LDA predicts that a N atom occupying an O lattice site in cubic ReO3 (8.33% N) has a near-Fermi-level density of states (DOS, window half-width ≈ 0.4 eV) of 0.192 states/eV per atom. HSE gives tetragonal ZnRh5Mo4 (#123) a calculated electronic band gap of 0.00 eV. HSE predicts that a monoclinic AgLa3O6(110) slab (#10) (6.4 Å film) has a mean nearest-neighbour distance of 2.152 Å, a film thickness measured between the outermost atomic centers of 5.088 Å and a closest atom–atom distance of 1.976 Å. HSE predicts that a neutral vacant Pt site (site 1 of 3) in tetragonal Ga3Pt4HfCa2 (#115) (30-atom cell) has a near-Fermi-level density of states (DOS, window half-width ≈ 0.4 eV) of 0.435 states/eV per atom. mBEEF gives a Be atom occupying a B lattice site in orthorhombic AlIn2BSb4 (#25) (1 in 4) a calculated largest energy gap near the Fermi level of 0.353 eV and a calculated HOMO-LUMO energy gap ΔE_HL of 0.000 eV. HISS+SOC gives the (010) surface of InAl2Sb3 (Cc) (13.3 Å film) (remark: doubtful: it includes the strain energy of another functional's geometry) a surface formation energy of 0.59 J m-2. HSE predicts that Sc4As3Se (Pm-3m) has an enthalpy of formation of -1.69 eV per atom. HISS predicts that a tetragonal Ag2KPSe4(100) slab (#121) (10.3 Å film) has a valence band maximum below the vacuum level of 5.58 eV. SevenNet-0+D3(BJ) (machine-learned potential) predicts that a sheet of HfZrTi2Se8 has a mixing energy relative to isostructural HfTiSe4 and ZrTiSe4 sheets of 0.504 meV per atom. HSE predicts that a trigonal Zn2Au2CaSr(11-20) slab (#164) (11.3 Å film) (remark: doubtful: it includes the strain energy of another functional's geometry) has a surface formation energy of 0.78 J m-2. HSE06+D3(BJ) gives monoclinic Sn2NbSe5S (#8) an enthalpy of formation of -0.57 eV per atom. GGA-PBEsol gives cubic LuRa2SbO6 (#225) a lattice parameter along the a axis of 8.419 Å. r²SCAN predicts that a neutral Nb vacancy in Zr3Nb2Sn3 (P63/mcm) (32-atom cell, from the pure elements) has a defect formation enthalpy ΔH_f of 1.66 eV. GGA-PBEsol predicts that a Ge atom occupying an As lattice site (4-fold site) in tetragonal PbMg4P2As2 (#123) (1 in 8) has an energy of substitution of -0.02 eV. GGA-PBEsol predicts that orthorhombic Ga2Ta4C (#55) has a lowest Γ-point phonon frequency excluding acoustic modes (imaginary reported as negative) of 74.00 1/cm. GGA-PBEsol gives the (10-10) surface of SrAu2Ga (P63/mmc) (11.7 Å film) a near-Fermi-level density of states (DOS, window half-width ≈ 0.2 eV) of 0.589 states/eV per atom. r²SCAN gives an I atom occupying a Te lattice site (6-fold site) in a sheet of GdTe3 (1 in 24) a near-Fermi-level density of states (DOS, window half-width ≈ 0.4 eV) of 0.240 states/eV per atom, a total magnetization of the cell of 55.73 Bohr magnetons and a largest atomic spin magnetic moment of 7.082 Bohr magnetons. r2SCAN+rVV10 predicts that Ca substituting for Ti in 1T-TiS2 (P-3m1) (1 in 9) has an energy of substitution of 2.23 eV. r2SCAN+SOC gives a neutral vacant Ba site (4-fold site) in orthorhombic TaBa5N4F2 (#38) (36-atom cell, from the pure elements) (remark: doubtful: it includes the strain energy of another functional's geometry) a defect formation enthalpy ΔH_f of 0.85 eV. r2SCAN+SOC gives a neutral vacant Ta site (next to 4 Pd, 6 Ta and 4 W) in tetragonal PdW4Ta5 (#123) (40-atom cell, from the pure elements) (remark: doubtful: it includes the strain energy of another functional's geometry) a defect formation enthalpy ΔH_f of 2.48 eV. GGA-PBEsol gives cubic In2Lu6O (#225) a V/N of 22.3 A^3/atom. r2SCAN+rVV10 gives a neutral H interstitial defect in monoclinic Ge2OF4 (#9) (28-atom cell) a maximum change in position of a host atom of 1.134 Å. GGA-PBEsol gives a neutral vacant Al site in cubic AlPtCoMn (#216) (32-atom cell, from the pure elements) a defect formation enthalpy ΔH_f of 3.39 eV. HSE gives orthorhombic AuCs3Ge4 (#59) an enthalpy of formation of -0.27 eV per atom. r2SCAN0 predicts that a neutral Mg-on-Pb antisite (site 1 of 2) in MgPb4Se5 (C2/m) (30-atom cell) has a calculated largest energy gap near the Fermi level of 1.970 eV and a calculated HOMO-LUMO energy gap ΔE_HL of 1.970 eV. HSE gives a S atom occupying an O lattice site (3-fold site) in orthorhombic CuSrO2 (1 in 16) (remark: doubtful: it includes the strain energy of another functional's geometry) an energy of substitution of 1.92 eV. r2SCAN+D3(BJ) gives monoclinic AlGa2B3As6 (#8) a calculated largest energy gap near the Fermi level of 0.722 eV and a calculated HOMO-LUMO energy gap ΔE_HL of 0.722 eV. r²SCAN gives an I atom occupying a Te lattice site in trigonal In2Te (#164) (1 in 9) a lattice parameter along the a axis of 4.463 Å, a cell length c of 5.539 Å, a mean dopant–neighbour distance over the 6 closest atoms of 3.253 Å and a relative change in mean atomic volume of 2.575 %. HSE predicts that the (001) surface of K2Ag2GeS4 (Fddd) (5.2 Å film) has a calculated electronic band gap of 3.53 eV. LDA predicts that a neutral vacant Ti site (12-fold site) in trigonal CoTi6S2 (#157) (27-atom cell) has a near-Fermi-level density of states (DOS, window half-width ≈ 0.4 eV) of 0.887 states/eV per atom. HSE predicts that Zr substituting for Ca in CaRhGe3 (I4mm) (1 in 5) has an energy of substitution of 0.56 eV. r²SCAN gives Cu substituting for Fe in Sr2FeNiO6 (Fm-3m) (1 in 4) (remark: doubtful) an energy of substitution of 4.19 eV.